- HO₂⁻ attack on the Ti-N bond of TiF₃-NHTi(OH)₃ in water, with the O-O bond of HO₂⁻ kept intact (cluster model of an oxidised Ti nitride surface), 3 further explicit waters, etchant at 1 mol/L, a path on which the metal first binds the new group: LC-ωPBE-D3(BJ)/SMD//B3LYP-D4 (remark: this method missed its lab check; includes the metal's uptake of water; the metal may hold too few waters; forms with a further bridge, which can be much lower, were left out) ΔG of the reactant complex vs. separated reactants (25 °C) -135.7 kJ mol⁻¹, free energy of the Ti–O bond-forming transition state TS1 relative to the isolated reactants at 25 °C -106.5 kJ mol⁻¹, Gibbs free energy at 25 °C of intermediate Int1 (after the metal binds a new ligand other than water, before bond cleavage) referenced to the infinitely separated reactants -122.8 kJ mol⁻¹, TS2 free energy referenced to the free reactants (H-transfer step, T = 25 °C) -110.1 kJ mol⁻¹, relative Gibbs energy ΔG of INT2 (bond uncleaved, incoming non-water group bound to the metal, 25 °C, separated reactants as zero) -136.7 kJ mol⁻¹, G_rel of the 3rd TS (2 H transfers, T = 25 °C, separated reactants as reference) -141.8 kJ mol⁻¹
- surface reaction (CH₃)₃CNH₂* → CH₃C(CH₂)(CH₃)NH₂* + H* over Rh(111) at a Me-amd coverage of 2.5 per nm², 1.57 nm² cell, Me-amd: N,N'-dimethylacetamidinate: RPBE//rev-vdW-DF2 (remark: the reactant is unbound in this method, so this means little) activation energy (Ea) relative to the adsorbed reactant state 0.96 eV
- wurtzite gallium nitride (P6₃mc), substitutional B impurity at the Ga site paired with a substitutional Sc impurity at the Ga site, charge +1, Cs symmetry, local vibrational mode: the 3rd highest of 8, mostly of atoms other than the defect's B: r2SCAN ν_harm 833 cm^-1, mode wavenumber in the harmonic approximation (defect B as B-10 rather than B-11) 834 cm^-1
- Pca2₁ Hf₀.₇₅Zr₀.₂₅O₂ with 6.25% Ca on cation sites, compensated by vacancies on 3.12% of O sites, stress-free, one quasi-random Hf23Zr7Ca2O62 cell, single domain, axis 1 the long one and 3 along the polarization as counted from fluorite: r²SCAN+rVV10 (remark: not checked against measurements) piezoelectric coefficient e33 -1.22 C/m², piezoelectric coefficient e31 -1.01 C/m², piezoelectric coefficient e32 -1.48 C/m², piezoelectric coefficient e15 -0.15 C/m², piezoelectric coefficient e24 0.57 C/m²